Simulation summary

Crystal, Space group, System, Theory, Result
In3Pd(010), No. 63, -, r2SCAN, WF 4.29 eV
Zr5Pb3B, P63/mcm, (21-30) surface, r2SCAN, surface energy per unit area 1.35 J/m2
Pd4Y2Zn3(001), No. 64, -, r2SCAN, surface energy per unit area 1.38 J/m2
K2NiF4-type Ba2S4Zr, -, -, r2SCAN+rVV10, cell volume per atom 27.7 Å^3/atom